DFT results

r²SCAN predicts that an In atom (with a share of the trapped electrons; neighbours O at 2.10, 2.15, 2.17 and 2.29 Å; nearest metal Zn at 3.18 Å; 3.62 Å from the defect) at interstitial H (charge -1; as a hydroxyl; nearest metals Zn at 2.3 Å, Zn at 2.5 Å, Zn at 2.7 Å, In at 2.7 Å and In at 2.8 Å) in amorphous In-Ga-Zn oxide (In:Ga:Zn = 4:2:3) (remark: a learned potential made the glass; it may ionize in a larger cell; metals trap two of the electrons, and in HSE06 such forms are almost never as stable as charge +1) has a ns(defect) − ns(no defect) within the same atom's sphere of 0.12. r2SCAN + transition-state theory predicts that V_O in low-density a-InGaZnO4 (4.75 g/cm³) (168-atom supercell, sample 4) (remark: a learned potential made the glass; not checked against measurements; corrected for the glass's own relaxation) has a log10 defect diffusivity (cm²/s), 100 °C, EF at conduction band minimum, trapping at q = 0 of -18.8, a log10 defect diffusivity (cm²/s), 200 °C, EF at conduction band minimum, trapping at q = 0 of -15.0, a log10 defect diffusivity (cm²/s), 300 °C, EF at conduction band minimum, trapping at q = 0 of -12.7 and a log10 defect diffusivity (cm²/s), 400 °C, EF at conduction band minimum, trapping at q = 0 of -11.0. CCSD(T)//ωB97X-D3(BJ) gives the gas-phase dissociation PFCl2 → PFCl + Cl (remark: not checked against measurements) a BDE(0 K) of 3.44 eV. harmonic transition-state theory on r2SCAN+rVV10//rev-vdW-DF2 gives the reaction hfac* + O* → CF3C(O)CC(CF3)O* + OH* on Rh(111) (hfac: hexafluoroacetylacetonate) (remark: the same calculation in rev-vdW-DF2 missed its lab check on barriers; the slab's lower magnetic state isn't used) a log10 of the forward reaction rate per site in s⁻¹ at unit coverages and 200 °C of -2.6, a log10 of the forward reaction rate per site in s⁻¹ at unit coverages and 300 °C of 0.3, a log10 of the forward reaction rate per site in s⁻¹ at unit coverages and 400 °C of 2.3 and a common logarithm of the rate constant of the back reaction in s⁻¹ per site, at 300 °C and unit coverages of 3.9.